Computed values

We ran DFT (LDA) on Sn3HgSe4 (space group R-3m, no. 166) (remark: doubtful: it includes the strain energy of another functional's geometry) and found that its enthalpy of formation is -0.35 eV/atom.

We ran PET-OMAD-S (machine-learned potential) on SnSi5Ge6 (space group P-4m2, no. 115) and found that its enthalpy of formation is 0.04 eV/atom.

When ordered AlP0.5As0.5 (space group R3m, no. 160) is calculated with DFT-r2SCAN (remark: doubtful: it includes the strain energy of another functional's geometry), the enthalpy of formation is -0.68 eV/atom.

In experiments on ZrSiO4 (zircon, I41/amd), the formation enthalpy is -2031.5 kJ/mol (298 K). When ZrSiO4 (space group F-43m, no. 216) is calculated with optB88-vdW, the enthalpy of formation is -3.07 eV/atom.

When YSc3InN5 (space group Cm, no. 8) is calculated with DFT-PBEsol, the enthalpy of formation is -1.56 eV/atom.

We ran DFT-PBEsol on Ag2AlBZrO6 (space group R3m, no. 160) and found that its enthalpy of formation is -1.95 eV/atom.

When Ga6Se5S (space group Cm) is calculated with MACE-MPA-0+D3(BJ) (machine-learned potential), the enthalpy of formation is -0.62 eV/atom.

When In2AuSb3 (space group Cm, no. 8) (P1 atomic arrangement) is calculated with RPBE (remark: doubtful: it includes the strain energy of another functional's geometry), the enthalpy of formation is 0.07 eV/atom.

When stannite Cu2CdSnSe4 is calculated with DFT-PBEsol, the enthalpy of formation is -0.34 eV/atom.

When Ta4FeS8 (space group F-43m, no. 216) is calculated with WC (remark: doubtful: it includes the strain energy of another functional's geometry), the enthalpy of formation is -1.05 eV/atom.

When Ba2BiNbO6 (space group P4/mmm, no. 123) is calculated with MS2 (remark: doubtful: it includes the strain energy of another functional's geometry), the enthalpy of formation is -2.44 eV/atom.

When KYSn2O6 (space group P4/mmm, no. 123) is calculated with DFT-PBEsol, the enthalpy of formation is -2.15 eV/atom.